{"formula": "wurtzite AlN", "sg": "P63mc", "case": "Mg on Al's site next to Zn on Al's site, charge 0, spin 1, about Cs symmetry, nucleus: N with 3 Al at 1.92 to 1.93 Å and 1 Zn at 2.13 Å, 3.36 Å from the atom with the most spin", "xc": "PBEsol on HSE06 geometries", "¹⁴N isotropic hyperfine coupling constant [MHz]": 4.11, "dipolar hyperfine coupling T of ¹⁴N (A∥ = A_iso + 2T) [MHz]": 7.91, "¹⁴N quadrupole coupling constant e²qQ/h [MHz]": 3.29, "∫(ρ↑ − ρ↓) dV over the atom's Voronoi cell [electrons]": 0.362}
{"formula": "wurtzite GaN", "sg": "P63mc", "case": "Ge on Ga's site next to Li on Ga's site, charge 0, spin 1/2, about Cs symmetry, nucleus: N with 4 Ga at 1.95 Å, 2.99 Å from the atom with the most spin", "xc": "DD-PBE0 on HSE06 geometries", "¹⁴N isotropic hyperfine coupling constant [MHz]": 3.52, "dipolar hyperfine coupling T of ¹⁴N (A∥ = A_iso + 2T) [MHz]": 2.73, "¹⁴N quadrupole coupling constant e²qQ/h [MHz]": 0.31, "∫(ρ↑ − ρ↓) dV over the atom's Voronoi cell [electrons]": 0.048}
{"formula": "c-BN", "case": "copper on the boron site, charge +1, spin 3/2, about Td symmetry, nucleus: N with 4 B at 1.55 to 1.57 Å, 3.97 Å from the atom with the most spin, mean of 12 alike", "xc": "DD-PBE0 on HSE06 geometries", "¹⁴N isotropic hyperfine coupling constant [MHz]": 1.65, "dipolar hyperfine coupling T of ¹⁴N (A∥ = A_iso + 2T) [MHz]": 0.80, "¹⁴N quadrupole coupling constant e²qQ/h [MHz]": 0.23, "∫(ρ↑ − ρ↓) dV over the atom's Voronoi cell [electrons]": 0.035}